HfF<sub>4</sub>* + SiH<sub>3</sub>* → HfF<sub>3</sub>* + SiH<sub>3</sub>F* on Si-terminated HfSi(210), indexed in the b < c < a setting | rev-vdW-DF2 | Hf-F bond length in the transition state (breaking bond): 2.04 Å | transition-state F–Si distance for the bond being formed: 2.15 Å | imaginary frequency of the transition state (magnitude, rigid slab): 167 cm-1 | net Bader charge of the adsorbate at the transition state: -0.93 e | zero-point energy correction to the forward activation energy: -0.01 eV